Calculated properties

We ran r2SCAN on HfO2 (#14) (baddeleyite structure, axes a < b < c, β = 100°, in hydrostatic tension) (remark: past the peak, where the crystal may have given way) and found that its bond distance r_Hf–O (bond with the largest elongation, mean linear strain 3.2%) is 2.622 Å.